Calculated properties

Al<sub>4</sub>CaBa (Pmmm), neutral interstitial aluminum (Al<sub>i</sub>), 24-atom cell, from the pure elements | r2SCAN (remark: doubtful: it includes the strain energy of another functional's geometry) | formation enthalpy: 0.33 eV
MnP-type ZrTe, (010) surface, 5.6 Å film | PBEsol | nearest-neighbor distance averaged over all atoms: 2.806 Å | height difference between the highest and lowest nuclei in the film: 4.246 Å | closest atom–atom distance: 2.772 Å
LiSiNO (Pca2<sub>1</sub>) | r2SCAN | volume: 9.8 Å³ per atom
Ge<sub>4</sub>SeS<sub>3</sub>, isolated sheet | PBEsol | mixing energy relative to isostructural GeSe and GeS sheets: 5.777 meV atom⁻¹